non-defect Si–Si bond near the interface of Si(001) covered by Si4O5N2, 0.1 Å into the amorphous Si4O5N2 from interface 2, total charge 0, reaction: among the atoms of Si-Si + H2O, a step that breaks Si-Si and O-H and forms Si-H, Si-O and Si-H by hybrid DFT (HSE06) (remark: one path at one site in one model; not checked against measurements) => energy of the initial state relative to the neutral site alone and H2O in the gas 0.33 eV, energy of the final state relative to the neutral site alone and H2O in the gas 1.85 eV
O vacancy near the SiO2/Si(001) interface (model 2), 0.3 Å into the amorphous SiO2 from interface 1, total charge 0, reaction: Si-Si + H2O → Si-OH + H-Si by DFT (r2SCAN) (remark: one path at one site in one model; the bonds that change differ from those named; not checked against measurements) => energy of the initial state relative to the neutral site alone and H2O in the gas -0.50 eV, energy of the transition state relative to the neutral site alone and H2O in the gas -0.29 eV, energy of the final state relative to the neutral site alone and H2O in the gas -2.14 eV
oxygen vacancy near the interface between nitrided SiO2 and the polar faces of 4H-SiC, 0.4 Å into the amorphous SiO2 from interface 1, the Si face, (0001), of 4H-SiC against nitrided SiO2, total charge 0, reaction: Si-Si + H2O → Si-OH + H-Si by RPBE (remark: one path at one site in one model; may include a change elsewhere in the stack; an end point may not be fully relaxed; not checked against measurements) => energy of the initial state relative to the neutral site alone and H2O in the gas 0.29 eV, energy of the transition state relative to the neutral site alone and H2O in the gas 1.44 eV, energy of the final state relative to the neutral site alone and H2O in the gas -0.21 eV
a regular In-O bond near the interface of amorphous Al2O3 on amorphous InGaZn4O7, 2.0 Å into the amorphous InGaZn4O7 from interface 2, total charge 0, reaction: In-O + H2O → In-OH + H-O by RPBE (remark: one path at one site in one model; not checked against measurements) => energy of the initial state relative to the neutral site alone and H2O in the gas 1.16 eV, energy of the final state relative to the neutral site alone and H2O in the gas 1.61 eV
a regular Si-O bond near the interface of orthorhombic Hf0.5Zr0.5O2(100) on amorphous SiO2, 0.6 Å into the amorphous SiO2 from interface 1, total charge 0, reaction: among the atoms of Si-O + H2O, a step that breaks Hf-O, Hf-O and O-H and forms Hf-O and O-H by DFT (r2SCAN) (remark: one path at one site in one model; not checked against measurements) => energy of the initial state relative to the neutral site alone and H2O in the gas -1.05 eV, energy of the final state relative to the neutral site alone and H2O in the gas 0.44 eV
O vacancy in the near-interface region of crystalline monoclinic HfO2(001) on amorphous SiO2, 6.0 Å into the amorphous SiO2 from interface 1, total charge 0, reaction: Si-Si + H2O → Si-OH + H-Si by DFT (r2SCAN) (remark: one path at one site in one model; may include a change elsewhere in the stack; not checked against measurements) => energy of the initial state relative to the neutral site alone and H2O in the gas -0.23 eV, energy of the transition state relative to the neutral site alone and H2O in the gas 1.58 eV, energy of the final state relative to the neutral site alone and H2O in the gas -0.89 eV